Compound	Space group	Case	Theory	Result
ScAl7N8	Cm	Re on Sc's site, an ordered alloy	HSE06	Re–N nearest-neighbour bond length for charge -2 1.84 Å; rhenium displacement from the lattice site in the -2 charge state 0.72 Å
h-BN	P63/mmc	Re on B's site	DD-RSH-CAM	Re–N nearest-neighbour bond length for charge +2 1.84 Å; rhenium displacement from the lattice site in the +2 charge state 1.08 Å; Re–N nearest-neighbour bond length for charge +1 1.88 Å; rhenium displacement from the lattice site in the +1 charge state 1.17 Å; Re–N nearest-neighbour bond length for charge 0 1.91 Å; rhenium displacement from the lattice site in the 0 charge state 1.30 Å
α-Si₃N₄	-	rhenium on the silicon site, Wyckoff 6c, CN = 4 (N), d_avg = 1.74 Å	HSE06	Re–N nearest-neighbour bond length for charge +2 1.84 Å; rhenium displacement from the lattice site in the +2 charge state 0.15 Å; Re–N nearest-neighbour bond length for charge +1 1.87 Å; rhenium displacement from the lattice site in the +1 charge state 0.24 Å; Re–N nearest-neighbour bond length for charge 0 1.89 Å; rhenium displacement from the lattice site in the 0 charge state 0.35 Å